Simulation summary

According to DFT (r2SCAN), Ta2ZnAl3 in #194 has a calculated electronic band gap of 0.0 eV.
According to hybrid DFT (HSE06), LuAgSe2 in P-421m has a calculated electronic band gap of 1.9 eV.
According to hybrid DFT (HSE06), NaLi8NSe3 in #221 has a calculated electronic band gap of 3.2 eV.
At the DFT (r2SCAN) level, CsMnFeSb2 in #65 shows a calculated electronic band gap of 0.0 eV.
According to HSEsol, Cu2Si2S5 in C2 has a calculated electronic band gap of 3.0 eV.
At the DFT (PBE) level, BeThN2 in #122 (nonmagnetic calculation) shows a calculated electronic band gap of 1.3 eV.
At the hybrid DFT (HSE06) level, NaCu3Te2 in #166 shows a calculated electronic band gap of 1.0 eV.
At the hybrid DFT (HSE06) level, Mn2Be4As2Te3 in #119 shows a calculated electronic band gap of 1.0 eV.
According to PBE0, Cs3NiO3 in #38 has a calculated electronic band gap of 3.5 eV.
At the r²SCAN+D4 level, H3PO2 in #4 shows a calculated electronic band gap of 6.2 eV.
According to DD-r²SCANH with spin-orbit coupling, Lu2B4O8(C2O4) in P-1 has a calculated electronic band gap of 7.1 eV.
According to HSEsol, BaAgBr3 in #62 has a calculated electronic band gap of 3.0 eV.
At the r²SCAN+rVV10 level, Mg2(OH)3Cl in #6 shows a calculated electronic band gap of 5.0 eV.
According to DD-r²SCANH with spin-orbit coupling, Cs2CuScCl6 in #225 has a calculated electronic band gap of 4.8 eV.
At the r²SCAN+rVV10 level, AlTeBr in P21/c shows a calculated electronic band gap of 3.2 eV.
At the DFT (r2SCAN) level, Na3AsS4 in P-421c shows a calculated electronic band gap of 1.9 eV.
At the r²SCAN+U level, Li3V6O13 in #8 shows a calculated electronic band gap of 0.1 eV.
In experiments on HfO2 (phase not stated), the band gap is 5.5 eV (approximate). At the hybrid DFT (HSE06) level, OII-HfO2 shows a calculated electronic band gap of 5.0 eV.
According to r²SCAN+rVV10, SrMgSnS4 in Ama2 has a calculated electronic band gap of 3.0 eV.
According to hybrid DFT (HSE06), RbYTe2 in R-3m has a calculated electronic band gap of 2.1 eV.
At the hybrid DFT (HSE06) level, Tl4BaSnTe4 in #166 shows a calculated electronic band gap of 1.0 eV.
At the DFT (r2SCAN) level, Cs4Pu3O12 in C2/m shows a calculated electronic band gap of 0.7 eV.
At the hybrid DFT (HSE06) level, HgHfF6 in #148 shows a calculated electronic band gap of 5.8 eV.
At the hybrid DFT (HSE06) level, K3AlH6 in #14 shows a calculated electronic band gap of 4.0 eV.
At the hybrid DFT (HSE06) level, CsLiAs2O6 in #1 shows a calculated electronic band gap of 5.2 eV.
According to GW (G0W0@r²SCAN), BaSiF6 in #166 (start: r²SCAN) has a calculated electronic band gap of 12.9 eV.
At the hybrid DFT (HSE06) level, RhNbO4 in #12 shows a calculated electronic band gap of 2.2 eV.
At the DD-r²SCANH with spin-orbit coupling level, KNbS2 in #194 shows a calculated electronic band gap of 1.5 eV.
According to hybrid DFT (HSE06), La2SnI2 in #166 has a calculated electronic band gap of 0.5 eV.
When PbO (P4/nmm) is measured, the band gap is 1.92 eV (α-PbO litharge, tetragonal). At the hybrid DFT (HSE06) level, α-PbO in #129 shows a calculated electronic band gap of 1.9 eV.
According to hybrid DFT (HSE06), Rb2PdF6 in #225 has a calculated electronic band gap of 4.8 eV.
At the DFT (r2SCAN) level, KP3O8 in #147 shows a calculated electronic band gap of 6.0 eV.